optB86b-vdW run on Mg1 O1 Sc3 (Pm-3m) (remark: doubtful: it includes the strain energy of another functional's geometry) finished: formation energy = -1.34 eV per atom